Simulation summary

r2SCAN+rVV10 run on wurtzite AlN with 16.7% Mg and 16.7% Ti on the cation sublattice, (0001) film at -3% biaxial strain, one quasi-random Al32Mg8Ti8N48 cell finished: ECN of N = 3.9, average bond distance of N to its bonded neighbors = 1.892 Å
r2SCAN+rVV10 run on planar-constrained hexagonal h-Al0.67Sc0.33N doped with Si on 12.5% of cation sites and charge-balanced by 4.17% cation vacancies, stress-free, one quasi-random Al24Sc16Si6N48 cell finished: ECN of N = 4.1, average bond distance of N to its bonded neighbors = 1.971 Å
r2SCAN+rVV10 run on wurtzite AlN with 8.33% Li and 8.33% V on the cation sublattice, stress-free, one quasi-random Al40Li4V4N48 cell (remark: only r2SCAN+rVV10 found the lowest electronic state) finished: ECN of N = 3.8, average bond distance of N to its bonded neighbors = 1.884 Å
r2SCAN+rVV10 run on Ca/V co-doped zinc-blende AlN (8.33% Ca and 4.17% V, as fractions of cation sites), stress-free, one quasi-random Al42Ca4V2N48 cell finished: ECN of N = 3.7, average bond distance of N to its bonded neighbors = 1.897 Å
r2SCAN+rVV10 run on wurtzite AlN with Ca on 8.33% of the cation sites and Hf on 8.33% of the cation sites, (0001) film at 0% biaxial strain, one quasi-random Al40Ca4Hf4N48 cell finished: ECN of N = 3.7, average bond distance of N to its bonded neighbors = 1.917 Å
r2SCAN+rVV10 run on wurtzite GaN with 8.33% Ca and 8.33% Zr on the cation sublattice, stress-free, one quasi-random Ga40Ca4Zr4N48 cell finished: ECN of N = 3.8, average bond distance of N to its bonded neighbors = 1.970 Å
r2SCAN+rVV10 run on wurtzite GaN with 16.7% Mg and 16.7% Si on the cation sublattice, (0001) film at 0% biaxial strain, one quasi-random Ga32Mg8Si8N48 cell finished: ECN of N = 3.7, average bond distance of N to its bonded neighbors = 1.904 Å
r2SCAN+rVV10 run on h-BN-like Ga0.75Sc0.25N with 16.7% Al substitution on the cation sublattice, layers constrained to be planar, stress-free, one quasi-random Ga28Sc12Al8N48 cell finished: ECN of N = 4.2, average bond distance of N to its bonded neighbors = 2.014 Å
r2SCAN+rVV10 run on zinc blende AlN with Zn on 12.5% of the cation sites and Mo on 4.17% of the cation sites, stress-free, one quasi-random Al40Zn6Mo2N48 cell finished: ECN of N = 3.9, average bond distance of N to its bonded neighbors = 1.899 Å
r2SCAN+rVV10 run on Lu-doped zinc-blende Al0.75Sc0.25N (8.33% of cations replaced), stress-free, one quasi-random Al32Sc12Lu4N48 cell finished: ECN of N = 3.8, average bond distance of N to its bonded neighbors = 1.954 Å
r2SCAN+rVV10 run on rock salt-type GaN:Ca,Ti (25% Ca, 25% Ti, relative to all cations), stress-free, one quasi-random Ga24Ca12Ti12N48 cell finished: ECN of N = 4.1, average bond distance of N to its bonded neighbors = 2.071 Å
r2SCAN+rVV10 run on B-doped wurtzite Al0.67Sc0.33N with B on 8.33% of cation sites, (0001) film at -2% biaxial strain, one quasi-random Al28Sc16B4N48 cell finished: ECN of N = 3.1, average bond distance of N to its bonded neighbors = 1.829 Å
r2SCAN+rVV10 run on wurtzite AlN with 12.5% Mg and 12.5% Ti on the cation sublattice, stress-free, one quasi-random Al36Mg6Ti6N48 cell finished: ECN of N = 3.9, average bond distance of N to its bonded neighbors = 1.908 Å
r2SCAN+rVV10 run on h-BN-like Al0.75Sc0.25N with 8.33% Y substitution on the cation sublattice, layers constrained to be planar, clamped to the wurtzite phase's (0001) plane at +3% biaxial strain, one quasi-random Al32Sc12Y4N48 cell finished: ECN of N = 4.1, average bond distance of N to its bonded neighbors = 1.981 Å
r2SCAN+rVV10 run on wurtzite GaN with Ca on 16.7% of the cation sites and Nb on 8.33% of the cation sites, stress-free, one quasi-random Ga36Ca8Nb4N48 cell finished: ECN of N = 3.6, average bond distance of N to its bonded neighbors = 1.972 Å
r2SCAN+rVV10 run on Lu-doped zinc-blende Ga0.75Sc0.25N (8.33% of cations replaced), stress-free, one quasi-random Ga32Sc12Lu4N48 cell finished: ECN of N = 3.9, average bond distance of N to its bonded neighbors = 1.998 Å